Computed values

We ran HSE06 on polar orthorhombic (Pca21) HfO2 with Ti on 12.5% of the cation sites (stress-free, one quasi-random Hf28Ti4O64 cell, single domain, axis 1 the long one and 3 along the polarization as counted from fluorite) (remark: not checked against measurements; functionals disagree widely) and found that its piezo coefficient d33 is -4.9 pm/V and its d33,f with in-plane substrate clamping, along c is -6.94 pm/V.
We ran HSE06 (relaxed in HSE06) on interstitial O in amorphous In-Ga-Zn oxide (In:Ga:Zn = 2:1:1) (at a site where it rests at charge 0 as a peroxide ion, with O bonded to Ga at 2.01 Å, In at 2.18 Å, and O bonded to In at 2.20 Å, In at 2.21 Å, In at 2.60 Å) (remark: a learned potential made the glass; not checked against measurements, and a related check on crystals missed; one site in one model) and found that its correlation energy U including structural relaxation is -0.47 eV.